Calculated properties

| formula | space group | method | remark | bulk modulus [GPa] |
|---|---|---|---|---|
| La3 Ni2 Si3 | Cmcm | PBEsol | - | 83 |
| K1 Na1 Rb1 Sb1 | P-3m1 | PBEsol | - | 14 |
| Ca3 La1 Pt2 Si2 | Pm | PET-OMAD-S (machine-learned potential) | - | 59 |
| W8Cr | I4/mmm | PET-OMat-S (machine-learned potential) | - | 285 |
| Sc3 Se2 Si1 | Immm | PBEsol | - | 87 |
| Cr4 Ni1 V5 | P4/mmm | PBEsol | - | 235 |
| Ge1 Mn1 Nb2 | Ama2 | PBEsol | - | 208 |
| Ag1 Au1 Cu5 In2 | Cm | PET-OMat-S (machine-learned potential) | - | 107 |
| Al1 Cu1 Pd1 Pt1 | Fmmm | HSE06 | - | 184 |
| Ag1 Al2 Pd6 | Fmmm | MACE-MPA-0 (machine-learned potential) | - | 143 |
| Cd1 Cs2 Ge1 Te4 | I-42m | PET-MAD-S 1.6 (machine-learned potential) | - | 17 |
| Mg2La3Cd | Amm2 | PET-OMat-S (machine-learned potential) | - | 31 |
| Co3 Ni8 | C2/m | EAM (force field) | - | 190 |
| diindium sulfide (In<sub>2</sub>S) | P2<sub>1</sub>/m | PBEsol | - | 43 |
| Mg4 Se3 Sn1 Te2 | Cm | PET-OMat-S (machine-learned potential) | - | 31 |
| Fe1 In2 Rh4 Zn1 | P4/mmm | PBEsol | - | 193 |
| Cu1 In1 | P4/mmm | SevenNet-0 (machine-learned potential) | doubtful: it relaxed to a cell whose proportions differ from the given one's by over 8% | 80 |
| Sc6CuAuAl4 | I4/mmm | HSE12s | - | 87 |
| As2 Au3 Ba6 Sb1 | Immm | PBE0-1/3 | - | 36 |
| Sr4CaZn | P4/mmm | PBEsol | - | 17 |
| Cu2 Pd1 Y4 Zn1 | R-3m | SevenNet-l3i5 (machine-learned potential) | - | 70 |
| Cu2 Ti3 W1 | P4/mmm | PET-MAD-S 1.6 (machine-learned potential) | - | 135 |
| Ge1 Rh2 Zn1 | P4/mmm | PBEsol | - | 205 |
| Sc6 Si1 Sn2 | P-62m | PBEsol | - | 80 |
| WMoRu6 | P-3m1 | PBEsol | - | 335 |
| Al1 Mg2 Na1 S1 Se3 | Cm | MACE-MPA-0 (machine-learned potential) | - | 39 |
| La2 Na1 S4 Tl1 | P2/m | PBEsol | - | 44 |
| Bi4 Mg1 Sr2 Zn1 | I-4m2 | SevenNet-0 (machine-learned potential) | - | 25 |
| Ca1 Ga6 Pd4 | P-6m2 | HSE06 | - | 104 |
| TiCo3Al2 | Cmmm | PET-OMat-S (machine-learned potential) | - | 174 |
| Hf1 Mg8 Pb4 Zr3 | I4/mmm | PBEsol | - | 68 |
| In1 O4 Ru1 | P2/c | MACE-MPA-0 (machine-learned potential) | not the ground state | 134 |